Calculated properties

Crystal	Space group	Theory	Result
(132) monoclinic Sn9Sb6OSe2 surface	Cm, monoclinic	r²SCAN	surface formation energy 0.33 J m-2
orthorhombic Fe2CoSi3	Cmmm, orthorhombic	r²SCAN	mean atomic volume 10.3 Å³ per atom
cubic Sr12Pd12Ag12Zn8Ga	Pm-3m, cubic	r²SCAN	ρ_calc 7.21 g/cm³; formation energy with respect to competing phases 77 meV per atom; cohesive energy 3.09 eV atom⁻¹; Fermi-level density of states 0.37 per eV per atom
monoclinic ErNi2B2	C2/c, monoclinic	r²SCAN	elastic shear modulus 74 GPa; Young modulus 196 GPa
(10-1) monoclinic Y5NbWO12 surface	C2, monoclinic	r²SCAN	surface formation energy 1.43 J m-2
(010) orthorhombic Ta5Zn surface	Cmmm, orthorhombic	r²SCAN	surface formation energy 2.52 J m-2
(10-11) rhombohedral MgNi7Sn4O16 surface	R-3m, rhombohedral	r²SCAN	surface formation energy 1.52 J m-2
rhombohedral HfNbB4	R-3m, rhombohedral	r²SCAN	ΔHf -0.87 eV atom⁻¹
hexagonal Ti2Ge3N	P6_3/mmc, hexagonal	GGA-PBEsol	elastic shear modulus 51 GPa; Young modulus 132 GPa
trigonal Ca2YAgAsBr5	P-3m1, trigonal	TASK	computed TASK band gap indirectness (E_dir − Eg) 0.28 eV
CsLu2CuTeSe3	Cmcm	r2SCAN+rVV10	elastic shear modulus 25 GPa; Young modulus 65 GPa
Cr2SiB2	P-4m2	r²SCAN	ΔHf -0.29 eV atom⁻¹